DFT results

Compound; Space group; System; Method; Remark; Surface energy γ [J/m²]
Zr5Cu4(107); I4/mmm; -; r2SCAN; -; 1.83
ErPtGa5(100); P4/mmm; -; r2SCAN; -; 0.93
Hg2SbAs2P; P21; (101) surface; r2SCAN; -; 0.17
Zr6Ti2Re(001); C2/m; -; r2SCAN; -; 1.73
MgNb2Si2(100); P4/mbm; -; r2SCAN; -; 1.91
ReB3(11-23); P6_3/mmc; -; r2SCAN; -; 1.70
Ba4PdP2(001); I-42d; -; r2SCAN+rVV10; perhaps lowered by a distortion; 0.67
wurtzite BeSe(21-30); -; -; r2SCAN+rVV10; -; 0.67
kotulskite (PdTe); P63/mmc; (10-11) surface; r2SCAN; -; 0.41
Mg4Ni6Ge2O12(AsO4); Cm; (111) surface plane; r2SCAN; -; 1.06
RbAsCl6(311); F-43m; -; r2SCAN+rVV10; may be polar; 0.20
Li3BeGeP3(001); Cm; -; r2SCAN; may be polar; 0.63
Be2InGa3Sn2As8; P-4; (001) surface; r2SCAN; -; 0.92
RbIrNbO6; Cm; (010) surface; r2SCAN; -; 0.93
GaAl2Si2As3(11-21); P6_3mc; -; r2SCAN+rVV10; may be polar; 1.14
CsB2PO6; C2/c; (101) surface; r2SCAN; -; 0.42